| Crystal | Symmetry | Case | Method | Result |
|---|---|---|---|---|
| molybdenum | Im-3m, no. 229 | ordered alloy formed by replacing 1 out of every 16 Mo atoms with Cd, charge-neutral Mo15Cd cell with Pm-3m symmetry | DFT (PBEsol) | average lattice parameter a referred to the host unit cell 3.144 Å |
| gallium arsenide | F-43m, no. 216 | ordered alloy formed by replacing 1 out of every 8 As atoms with Se, cell formula Ga8As7Se, SG F-43m, charge 0 | DFT (PBEsol) | average lattice parameter a referred to the host unit cell 5.704 Å |
| ruthenium | P63/mmc, no. 194 | ordered alloy formed by replacing 1 out of every 16 Ru atoms with Cr, cell formula Ru15Cr, SG P-6m2, charge 0 | RPBE | average lattice parameter a referred to the host unit cell 2.727 Å; mean c lattice constant per host cell 4.301 Å |
| tungsten | Im-3m, no. 229 | ordered alloy formed by replacing 1 out of every 16 W atoms with Ca, charge-neutral W15Ca cell with Pm-3m symmetry | RPBE | average lattice parameter a referred to the host unit cell 3.217 Å |